Calculated properties

anatase (TiO₂), manganese-for-titanium substitution, charge -1, spin 2, about D2d symmetry, nucleus: Ti with 6 O at 1.92 to 2.02 Å, 3.02 Å from the atom with the most spin, mean of 4 alike by hybrid DFT (HSE06) (remark: hardly checked against measurements for such a metal) -> isotropic hyperfine parameter a for ⁴⁷Ti -0.73 MHz, ⁴⁷Ti anisotropic hyperfine coupling b (A∥ = a + 2b) -0.20 MHz
B at the Σ19 (116)[1-10] symmetric tilt grain boundary in bcc W, area per solute atom of 0.62 nm² by DFT (PBEsol) (remark: the same calculation in r2SCAN missed its lab check) -> min E_seg vs. interstitial solute in bulk W (E_seg < 0: segregation favored) -4.00 eV
In-Ga-Zn oxide (amorphous, 1:4:1 metal atomic ratio), Zn atom (bonded to 5 O; 3.55 Å from the defect) at interstitial H (charge +1; as a hydroxyl; nearest metals Ga at 2.3 Å, Zn at 2.4 Å, Zn at 2.4 Å, Ga at 2.7 Å and Ga at 3.0 Å) by DFT (r2SCAN) (remark: not checked against measurements; a learned potential made the glass; without the cell's charged background, about 0.2 eV higher per unit of positive charge; with the core hole its sign may differ) -> initial-state Zn 1s binding energy relative to the average for zinc in the defect-free film 0.30 eV, Zn 1s binding energy shift in the initial-state approximation, relative to the same atom without the defect 0.01 eV
amorphous In-Ga-Zn oxide (In:Ga:Zn = 1:3:6), Zn atom (bonded to 4 O; 3.19 Å from the defect) at an O vacancy holding two H (charge +2; as one H on metal and a hydroxyl; the missing O was bonded to 1 Ga and 3 Zn; nearest metals Ga at 1.6 Å, Zn at 2.1 Å, Zn at 2.1 Å, Zn at 2.6 Å and In at 3.4 Å) by HSE06 on r²SCAN geometries (remark: such values missed their lab check; a learned potential made the glass) -> ⁶⁷Zn NMR quadrupolar coupling parameter C_Q 31.2 MHz
the reaction Ir(EtCp)(cod)* → Ir(cyclo[CCH2CH2CHCHCH2CH2CH])(EtCp)* + H* on Ir(211) precovered with 7.7 CO per nm², 1.82 nm² cell, cod: 1,5-cyclooctadiene by r²SCAN+rVV10//rev-vdW-DF2 (remark: the same calculation in rev-vdW-DF2 missed its lab check on clean surfaces' barriers; the barrier may be too high, as the path starts above the reactants' lowest state; any barrier to entering the layer is left out) -> apparent activation barrier, referenced to the gas-phase reactant -0.64 eV
(111)-oriented silicon with its outermost atoms capped 1:1 by CH₃, F atom (bonded to Si of the surface) of reacted ClF3 (split into ClF (with no bond to the surface), CH3F (with CH3 from the slab, with no bond to the surface) and F (on Si)), coverage 0.87 × 10¹⁴ cm⁻² by PBEsol ΔSCF on r²SCAN+rVV10 geometries (remark: other products may be lower) -> E_B(F 1s) (adsorbate-free surface E_vac = 0, calibrated to one experimental line) 689.49 eV
amorphous indium-gallium oxide (1:5 In:Ga), O atom (bonded to 1 In and 2 Ga; 2.38 Å from the defect) at an O vacancy with one H 2.9 Å away (charge -1; as H on metal; the missing O was bonded to 4 Ga; the metals nearest to the vacant site are Ga at 1.4 Å, Ga at 1.5 Å, Ga at 2.4 Å, Ga at 3.5 Å and Ga at 3.8 Å) by DFT (r2SCAN) (remark: not checked against measurements; a learned potential made the glass; metals trap two of the electrons, and in HSE06 such forms are almost never as stable as charge +1; without the cell's charged background, about 0.2 eV higher per unit of positive charge; with the core hole its sign may differ) -> initial-state O 1s binding energy relative to the average for oxygen in the defect-free film -0.05 eV, O 1s binding energy shift in the initial-state approximation, relative to the same atom without the defect 0.24 eV
a-TeO₂, reaction Te-O + NH3 → Te-NH2 + H-O of one molecule with one Te-O bond, one typical bond, r = 1.99 Å, θ(Te–O–Te) = 123°, nearest neighbors of attacked Te: 4 O, of leaving O: 2 Te by rev-vdW-DF2 on r²SCAN+rVV10 geometries (remark: the same calculation in r2SCAN+rVV10 missed its lab check on reaction energies; a learned potential made the glass; other bonds change too; the attacked bond doesn't fully break) -> reaction energy relative to the gas-phase molecule and the pristine glass (negative = exothermic) 0.61 eV
amorphous Ga₂O₃, O atom (neighbours Ga at 1.87 Å (which has 4 O), Ga at 1.90 Å (5 O), Ga at 1.96 Å (4 O); 2.37 Å from the defect) at interstitial H (charge -1; as H on metal; nearest metals Ga at 1.7 Å, Ga at 1.9 Å, Ga at 2.8 Å, Ga at 3.2 Å and Ga at 3.3 Å) by LAK on r²SCAN geometries (remark: such values missed their lab check; a learned potential made the glass; usually not the lowest form at this charge) -> nuclear quadrupole coupling constant C_Q of ¹⁷O 4.06 MHz, η (EFG) 0.45
amorphous indium-gallium oxide (2:1 In:Ga), O atom (bonded to 3 In at 2.06 to 2.13 Å), quenched sample no. 4, free of defects by r²SCAN with semicore states (remark: such values missed their lab check; a learned potential made the glass) -> nuclear quadrupole coupling constant C_Q of ¹⁷O 5.41 MHz
thermal atomic layer deposition of Rh on Rh(111) using [RhCl(CO)₂]2 and Si₂H₆, doses: 10 Pa for 2 s then 100 Pa for 10 s, with 5 s purges by a mean-field microkinetic model on optB88-vdW//rev-vdW-DF2 (worse than guessing on published processes) (remark: this model missed its lab check; the model has no sink for the precursor's carbon, so any that stays limits growth; some by-products' volatility is assumed; self-limited growth, with solid RhSi favoured) -> net number of Rh atoms deposited per unit area per cycle at 100 °C 1.6 atoms/nm²
Hf(NMe2)4 adsorbed on bare WC(0001), ending in W, undissociated, 1.14 molecules/nm² by vdW-DF2 (remark: the same calculation in r2SCAN+rVV10 missed its lab check; at best metastable, as a reacted form is lower in r2SCAN+rVV10) -> E_ads (negative for stable adsorption) -2.01 eV